Within optB88-vdW, the (010) surface of orthorhombic MgSiN2 (space group Pna21) (16.2 Å film) is found to have an electron affinity χ of 2.5 eV. B3 BeTe (110) (9.9 Å film) was studied in DFT (LDA), where its electron affinity χ equals 3.9 eV.